First-principles data

## Rb2CrCl5·H2O [Pnma]
r2SCAN+U results
shear modulus: 7.1 GPa
Young's modulus: 18.2 GPa
Poisson ratio: 0.28
density: 2.81 g/cm³
hydrostatic bulk modulus: 12.3 GPa
universal anisotropy index: 2.7